Ba3Sc2Ge4O14 (C2, no. 5) by r2SCAN meta-GGA → stiffness matrix element C11 146 GPa, stiffness matrix element C12 70.5 GPa, stiffness matrix element C13 64.4 GPa, stiffness matrix element C22 155 GPa, stiffness matrix element C23 65.6 GPa, stiffness matrix element C33 157 GPa
Pt9In2Al (P4/mmm, no. 123) by r2SCAN meta-GGA → (ρλ)_max (worst transport axis) 16.1 ×10⁻¹⁶ Ω m²